Calculated properties

| Crystal | Space group | Method | Result |
|---|---|---|---|
| Sr2LaNbO6 | P21/c | r²SCAN with spin–orbit coupling | valence spin splitting 0.00 meV; valence spin splitting coefficient α 0.00 eV Å; conduction spin splitting 0.00 meV; conduction spin splitting coefficient α 0.00 eV Å |
| RbBa₃SbO₆ | R3̄c | DFT-r2SCAN | field gradient Vzz (Rb) -19.5 ×10²¹ V/m²; field gradient's asymmetry (Rb) 0.00; quadrupole coupling size (Rb) 62.8 MHz; highest NQR line (Rb) 31.4 MHz; field gradient Vzz (Ba) -19.8 ×10²¹ V/m²; field gradient's asymmetry (Ba) 0.01 |
| Ba₂Sr₁₃ | P1̄ | DFT-r2SCAN | mean Bader charge (Ba) 0.31 e; mean Bader charge (Sr) -0.05 e |
| BaPt₄Sn₂ | I4/mcm | DFT-r2SCAN | field gradient Vzz (Ba) 23.9 ×10²¹ V/m²; field gradient's asymmetry (Ba) 0.00; quadrupole coupling size (Ba) 136 MHz; highest NQR line (Ba) 68.1 MHz; field gradient Vzz (Sn) 10.4 ×10²¹ V/m²; field gradient's asymmetry (Sn) 0.89 |
| MoGaAl₄ | P6₃22 | DFT-r2SCAN | mean Bader charge (Mo) -1.45 e; mean Bader charge (Ga) -0.76 e; mean Bader charge (Al) 0.55 e |
| CsLi₂TaSe₄ | Ama2 | DFT-HSE06 | calculated least direct gap 3.12 eV; calculated band gap with spin-orbit coupling 3.00 eV; calculated least direct gap with spin-orbit coupling 3.09 eV |
| C₄H₇K₃O₁₂P₂ | P1̄ | r²SCAN+rVV10 | distance to the next valence band 0.00 eV |
| Pa₂Se₄Cl | Ima2 | r²SCAN+rVV10 | electrons per atom (filled shells, Pa 6d) 2.6; electrons per atom (filled shells, Pa 5f) 1.7; band centre from the Fermi level (filled shells, Pa 5f) -1.98 eV; electrons per atom (filled shells, Se 4p) 4.2; band centre from the Fermi level (filled shells, Se 4p) -3.13 eV; electrons per atom (filled shells, Cl 3p) 5.2 |
| YbPdAl | Pnma | DFT-r2SCAN | elastic constant (C11) 122 GPa; elastic constant (C12) 73.1 GPa; elastic constant (C13) 59.0 GPa; elastic constant (C22) 123 GPa; elastic constant (C23) 80.6 GPa; elastic constant (C33) 125 GPa |
| Cs2Tl3Br5 | C2/m | r²SCAN+rVV10 | volume 40.2 Å³ per atom |
| CoRh₆Pt₂ | C2/m | DFT-r2SCAN | energy of formation -0.02 eV per atom |
| Ba₃Th₂PuN₆ | C2/m | DFT-HSE06 | calculated band gap 0.77 eV |